CaLaGe₃ in Cmcm, (010) slab
functional: RPBE
adsorption energy of whole N2 in RPBE: -0.15 eV

Heusler Ni₂ZrIn in Fm3̄m, (110) slab
functional: RPBE
adsorption energy of whole N2 in RPBE: -0.54 eV

HfMoSi in Pnma, (101) slab
functional: RPBE
adsorption energy of whole N2 in RPBE: -1.51 eV

Sc₁₂ZrAl₃ in P4/mmm, (001) slab
functional: RPBE
adsorption energy of whole N2 in RPBE: -3.24 eV